DFT results

1. amorphous TiO2 with 4.1 OH per nm², tricarbonyl(trimethylenemethane)ruthenium adsorbed on a full inhibitor layer of 3-hexyne (bound by hexyne + H* → C6H11*; 2.7 per nm²), 1.46 nm² cell: optB88-vdW//r²SCAN+rVV10 (remark: not checked against measurements; one patch of a glass that a learned potential made) molecular adsorption energy (negative if bound) -0.66 eV
2. the gas-phase ion-pair formation e⁻ + TaCl4(OMe) → TaCl3(OMe)⁺ + Cl⁻ + e⁻: r²SCAN-D4//ωB97X-D3(BJ) (remark: not checked against measurements) thermochemical threshold energy at 0 K 6.78 eV
3. Pca2_1 ZrO2 (001) slab in vacuum (6 cation layers), polar axis ∥ c, NH3 coverage of 1 per 27 Å² cell on each face, face signs from as-cut P: HSE06 on r²SCAN+rVV10 geometries (remark: not checked against measurements) energy of the crystal that it was cut from relative to the bulk monoclinic (P21/c) phase 62.7 meV per cation
4. V_O in amorphous Ga-Zn-O (Ga:Zn = 1:1 at. ratio), 162-atom supercell, sample 2, EF at the CBM, referenced to ½O2: DD-PBE0 (remark: a learned potential made the glass; not checked against measurements) formation energy at the most stable site (charge +2) 3.77 eV, formation energy at the most stable site (charge 0) 3.15 eV
5. 2H-MoS2 in P63/mmc, N on S's site next to Ta on Mo's site, 2H polytype, at the measured lattice, charge 0, Cs symmetry, local vibrational mode: the highest of 4, mainly a stretch of Ta-N: RPBE harmonic wavenumber 599 cm-1
6. zinc-blende GaP in F-43m, interstitial H, charge +1, no free-carrier scattering, 1e20 defects/cm³: r²SCAN + T-matrix and Boltzmann transport (remark: this method missed its lab check on dopants that give free carriers; the defect's scattering is probably a little low; rough, as an atom is too loosely held to be harmonic) lattice thermal conductivity at 300 K (with only the defect's force-constant change, as if it had no mass) 35.9 W/(m K)
7. clean Mo(110) surface, reaction Hf(NMe2)4 → Hf(NMe2)3* + NMe2* (Hf(NMe2)4 = tetrakis(dimethylamido)hafnium) at a full inhibitor layer of butanethiol (bound by BuSH → C4H9S* + ½ H2; 5.9 per nm²), 1.54 nm² supercell, gas pressure 10 Pa: transition-state theory on rev-vdW-DF2//r²SCAN+rVV10 (remark: not checked against measurements; a surface atom is drawn up, over an unknown barrier; from a constrained structure, not a true saddle; with estimated vibrations) log10 of the rate constant of the reaction from the adsorbed state in s⁻¹ (250 °C) -63.0
8. one Ni atom on free-standing monolayer 1T-TiS2 with two S vacancies, one in each face and as close as they can be, at the transition state for passing through: r²SCAN+rVV10 (remark: the spin state depends on the k-mesh) Hirshfeld moment of Ni 0.03 μB, net spin moment 4 μB
9. (001)-oriented polar orthorhombic HfO2 (space group Pca2_1) between short-circuited oxygen-terminated RuO2(100) electrodes, 8 cation planes thick, rutile RuO2 strained to fit the film, abrupt single-domain model, polarization counted from cubic fluorite, at the interface that the polarization points toward: r²SCAN+rVV10 (remark: not checked against measurements; an electrode reconstructed; the film reconstructed here) areal density of contacts from the film's O to the electrode's Ru 8.9 per nm², shortest length of contacts from the film's O to the electrode's Ru 1.85 Å, mean length of contacts from the film's O to the electrode's Ru 2.07 Å, areal density of contacts from the film's Hf to the electrode's O 11.5 per nm², shortest length of contacts from the film's Hf to the electrode's O 2.03 Å, mean length of contacts from the film's Hf to the electrode's O 2.12 Å
10. Fe in Im-3m, cleavage through a sheet of Pd on Fe sites in the (110) plane, 4.55 Pd per nm² or 1 per 4 primitive cells of the plane, neutral cell, cut between atomic planes 1.97 Å apart: GGA-PBEsol traction (at a rigid opening of 2.2 Å) 6.46 GPa
11. clean Ru(0001) surface, reaction HfCl4 → HfCl3* + Cl* at a full inhibitor layer of acetic acid (bound by AcOH → C2H3O2* + ½ H2; 7.6 per nm²), surface cell area 1.57 nm²: rev-vdW-DF2//r²SCAN+rVV10 (remark: not checked against measurements; the inhibitors move aside, over an unknown barrier) transition-state energy (relative to the separated reactants) 1.67 eV, activation barrier (from the adsorbed state) 1.98 eV, shift of the transition-state energy by the inhibitor (inhibited less uninhibited surface, each at its best site) 4.00 eV, reaction energy (from the separated reactants to the adsorbed products) 1.13 eV
12. water-induced Si–O bond scission in aqueous SiF3-OSi(OH)F2 (a molecular model of SiO2), in neat water with 3 additional explicit waters, associative route: ωB97M-V/SMD//B3LYP-D4 (remark: this method missed its lab check; no saddle was found, so a constrained structure stands in for it) electronic energy of the first transition state relative to the separated reactants (Si-O forms) -36.7 kJ/mol
13. β-Si3N4 (0001) surface without adsorbates, surface Si atom (bonded to 3 N, and to C of the adsorbate; 0.3 Å below the adsorbate-free surface's top heavy atom; one of 2 alike) beside intact adsorbed AlMe3, adsorbed at an areal density of 0.67/nm²: r²SCAN ΔSCF on r²SCAN+rVV10 geometries (remark: its lab check passed, but had no case like this; the surface is metastable, as it has a lower form; at best metastable, as a reacted form is lower) core-level Si 2p3/2 binding energy (from the vacuum level of the adsorbate-free surface, calibrated to one measured line) 106.72 eV, core-level Si 2p3/2 binding-energy shift (relative to the substrate's own line) -0.09 eV, initial-state part of the Si 2p3/2 shift (relative to the substrate's own line) -0.08 eV, final-state (screening) part of the Si 2p3/2 shift (relative to the substrate's own line) -0.01 eV
14. bare Cu(111), etch step HF(g) → F (on 3 Cu) + H (on 3 Cu) (HF breaking its H-F bond), 0.88 nm² cell: rev-vdW-DF2//r²SCAN+rVV10 (remark: not checked against measurements) adsorption energy before reaction (negative if bound) -0.13 eV, reaction energy (from the separated reactants to the product) -0.27 eV
15. Zn_2 on clean monoclinic HfO2(-111), unreacted adsorbed state: r²SCAN+rVV10 (remark: this method missed its lab check) energy of the heaped or upright form less the flat-lying form 0.26 eV
16. amorphous phase of In-Ga-Zn-O with 1:1:2 cation stoichiometry, In atom (neighbours O at 2.10, 2.12, 2.14, 2.20, 2.23 and 2.27 Å; nearest metal In at 3.07 Å; 4.95 Å from the defect) at an O vacancy (charge +1; the missing O was bonded to 1 Ga and 3 Zn; nearest metals Ga at 1.6 Å, Zn at 2.0 Å, Zn at 2.1 Å, Zn at 2.3 Å and Zn at 3.3 Å): HSE06 on r²SCAN geometries (remark: a learned potential made the glass; this form is never the stable one in HSE06) net s spin on the atom (in its PAW sphere) 0.002 electrons, net p spin on the atom (in its PAW sphere) 0.001 electrons, net d spin on the atom (in its PAW sphere) 0.001 electrons
17. the gas-phase ligand exchange Rh(acac)(cod) + AlH3 → RhH(cod) + AlH2(acac), acac: acetylacetonate, cod: 1,5-cyclooctadiene: transition-state theory with Eckart tunneling on PBE0-D3(BJ)//ωB97X-D3(BJ) (remark: not checked against measurements; in ωB97M-V at 300 °C it's limited by collisions, so only an upper bound; a lower saddle may exist; overstated, as the saddle lies below the reactants; the pair may be trapped as a complex) log10 of the rate constant in cm³ molecule⁻¹ s⁻¹ (100 °C, high-pressure limit) -9.4, log10 of the rate constant in cm³ molecule⁻¹ s⁻¹ (200 °C, high-pressure limit) -9.3, log10 of the rate constant in cm³ molecule⁻¹ s⁻¹ (300 °C, high-pressure limit) -9.3, log10 of the rate constant in cm³ molecule⁻¹ s⁻¹ (400 °C, high-pressure limit) -9.2
18. Ni substituting for one Al atom in the outermost atomic layer of Al-terminated θ-CuAl2(001): RPBE on rescaled rev-vdW-DF2 geometries (remark: the same calculation in rev-vdW-DF2 missed its lab check on pure metals) substitution energy (Ni taken from ferromagnetic solid Ni, Al returned to solid Al) -0.14 eV, segregation energy (from the like site 4.7 Å deep, negative if this site is favored) -0.07 eV
19. one Na atom on free-standing monolayer 1H-MoS2 with O in place of both S atoms of one column, at the transition state for passing through: r²SCAN+rVV10 distance from the sheet's mid-plane 0.00 Å, Bader charge of Na 0.81 e, Hirshfeld moment of Na 0.01 μB, net spin moment 1 μB, shortest Na-O distance 2.07 Å, shortest Na-Mo distance 2.33 Å
20. gaseous Rh(OAc), name: (acetato)rhodium: ωB97M-V without VV10//ωB97X-D3(BJ) (remark: not checked against measurements) mean static electronic polarizability 8.68 Å³
21. amorphous In-Ga oxide (In:Ga = 1:1), Ga atom (bonded to 5 O; to 4 O without the defect; 3.61 Å from the defect) at interstitial H (charge -1; as H on metal; nearest metals In at 1.9 Å, In at 2.3 Å, In at 2.7 Å, In at 3.2 Å and Ga at 3.4 Å): LAK on r²SCAN geometries (remark: such values missed their lab check; a learned potential made the glass; usually not the lowest form at this charge) quadrupole coupling C_Q of ⁷¹Ga 22.9 MHz
22. gaseous MoO2(SiCl2F)F: ωB97X-D3(BJ) (remark: a species has a lower, rearranged form) dipole moment 1.26 D
23. CuAu-ordered GaAlAs2 in P-4m2, interstitial Cr, an ordered alloy, in the growth that favours it most, with chemical potentials relative to the elements of -0.07 eV for Cr: r²SCAN with HSE06 band edges (remark: a lower state may be missing; the defect may not keep this charge in a larger cell; not checked against measurements) formation energy with Fermi level at valence band top (charge -1) 5.22 eV
24. TiAl3 in I4/mmm, Cl hopping between interstitial positions, at the highest saddle for diffusion within the (001) plane, Cl next to 5 Al and 2 Ti, host Al displaced off the lattice sites: r²SCAN Bader charge of Cl -1.45 e, Bader volume of Cl 18.6 Å³
25. aluminum vacancy on the Al/Rh-terminated (110) face of RhAl in the CsCl structure, without surface reconstruction: r²SCAN + transition-state theory with r²SCAN vibrations (remark: this method missed its lab check on pure metals' adatoms; a lower path may exist) log10 of the defect's own diffusion coefficient in cm²/s at 300 °C (across [001]) -21.3, log10 of the surface mass-transport diffusivity δD in cm³/s at 100 °C (across [001], stoichiometric crystal) -64.3, log10 of the surface mass-transport diffusivity δD in cm³/s at 300 °C (across [001], stoichiometric crystal) -45.0, log10 of the surface mass-transport diffusivity δD in cm³/s at 400 °C (across [001], stoichiometric crystal) -39.6
26. p(2×2) asymmetric-dimer reconstruction of clean Si(100), Mo atom (in ClMoO2; bonded to 2 O and Cl, and to Si of the surface) of the adsorbed product of the step MoO2Cl2 → MoO2Cl* + Cl*, adsorbed at an areal density of 0.85/nm²: r²SCAN on r²SCAN+rVV10 geometries (remark: the product may have lower forms) Bader charge of Mo (ground state) 1.79 e, local spin moment of Mo (ground state) -0.75 μB
27. FeH(CO) → Fe(CO) + H (gas phase): CCSD(T)//ωB97X-D3(BJ) (remark: not checked against measurements; a ground state's spin is unsure) bond dissociation energy at 0 K 3.23 eV
28. W_Hf in free-standing monolayer 1T-HfS2: r²SCAN+rVV10+SOC (remark: such values missed their lab check) transition level above valence band (+2/+1) -0.05 eV, transition level below conduction band (+2/+1) 1.62 eV, transition level relative to the vacuum level (+2/+1) -6.70 eV, transition level above valence band (+1/0) 0.49 eV, transition level below conduction band (+1/0) 1.08 eV, transition level relative to the vacuum level (+1/0) -6.16 eV
29. α-Al2O3 (0001), clean surface, reaction Al* + 3 Hdmae(g) → Al vacancy holding 3 H + Al(dmae)3(g) (dmae = 2-dimethylaminoethoxide) at a top Al atom (originally bonded to 3 O), 1.37 nm² supercell: RPBE//r²SCAN+rVV10 (remark: r2SCAN+rVV10 missed its lab check on which materials etch) overall reaction energy per atom removed -0.90 eV
30. amorphous phase of In-Ga-Zn-O with 5:1:3 cation stoichiometry, In atom (bonded to 6 O; 4.00 Å from the defect) at an O vacancy (charge +2; the missing O was bonded to 3 In and 1 Ga; nearest metals In at 2.3 Å, In at 2.3 Å, Ga at 2.5 Å, In at 2.6 Å and In at 3.4 Å): HSE06 on r²SCAN geometries (remark: such values missed their lab check, which had only other elements; a learned potential made the glass) quadrupole coupling C_Q of ¹¹⁵In -127 MHz
31. gaseous SiCl3(NSi2H6)⁻, doublet, anion of: trichloro(disilylamino)silane: ωB97X-D3(BJ) largest Cl-Si-N angle (at the central atom) 106 degrees
32. InGaZnO4 in P2/m, N_O–Vac_Zn, Ga and Zn ordered in rows, charge -2, spin 1/2, on the O site with 2 Ga and 2 Zn at a mean 2.03 Å, about Cs symmetry, nucleus: O with 1 Zn at 2.13 Å and 3 In at 2.14 Å, 2.9 Å from the atom with the most spin: r²SCAN on HSE06 geometries quadrupole coupling eQVzz/h of ¹⁷O 1.17 MHz, net spin on the atom (in its Voronoi cell) 0.016 electrons